Calculated properties

[r2SCAN] SrAlSnH (space group P3m1): ΔE_f = -0.55 eV/atom
[r2SCAN+rVV10 shifted to the HSE06 gap] CaRuCl6 (space group C2/m): n(0) = 1.96, electronic part of the relative permittivity (ε_el) = 3.82, index of refraction n for 589 nm light = 1.97, optical anisotropy Δn in the long-wavelength limit = 0.070, birefringence Δn at 589 nm = 0.295, photon energy at which the direct absorption coefficient reaches 1 μm⁻¹ = 1.92 eV